Computed values

DFT-r2SCAN run on Sr3Ge2Te6 (R-3c), (0001) surface finished: specific surface energy = 0.3 J/m²
DFT-r2SCAN run on Co2FeN3 (#44) finished: total magnetic moment per atom = 0.3 μ_B/atom
DFT-r2SCAN run on La2O6TaV (#14), (100) face finished: specific surface energy = 0.9 J/m²
r2SCAN+rVV10 run on CoCu2NiTe8 (#164) finished: average volume per atom = 23 Å³ per atom
DFT-r2SCAN run on Y3Sc2Pt3 (P63/mcm) finished: total magnetic moment per atom = 0.0 μ_B/atom
DFT-HSE06 run on InS2Sc (#194) finished: computed band-gap energy = 0.9 eV
DFT-PBEsol run on GaS4ThY4 (#87) finished: shear modulus = 52 GPa, Young's modulus of elasticity = 131 GPa
r2SCAN+rVV10 run on Bi3La5 (#193) finished: theoretical density = 8.06 g cm⁻³, E_compound − E_competing phases = 12 meV/atom, cohesive energy (E_coh) = 4.61 eV per atom, density of states at the Fermi level = 0.72 per eV per atom
DFT-r2SCAN run on AsMgRb (#129) finished: enthalpy of formation = -0.8 eV per atom
DFT-r2SCAN run on BHP (#164) finished: enthalpy of formation = -0.3 eV per atom
DFT-r2SCAN run on strontia (#194) finished: self-trapping energy of the hole polaron = 0.49 eV, self-trapped hole level depth = 1.56 eV
r2SCANh run on N12ReSc4Y7 (#156) (remark: the magnetic order is undecided) finished: total magnetic moment per atom = 0.1 μ_B/atom
DFT-r2SCAN run on Rb3La2AuS4 (P21/m) finished: total magnetic moment per atom = 0.0 μ_B/atom
DFT-r2SCAN run on Ca2HfO6Ti (#148) finished: enthalpy of formation = -3.5 eV per atom
r2SCANh run on Cd7CuInMg23O32 (#1) finished: average volume per atom = 13 Å³ per atom
DFT-r2SCAN run on BaRu6Sb2Sc8Sr (#99) finished: theoretical density = 6.14 g cm⁻³, E_compound − E_competing phases = 2 meV/atom, cohesive energy (E_coh) = 5.15 eV per atom, density of states at the Fermi level = 0.45 per eV per atom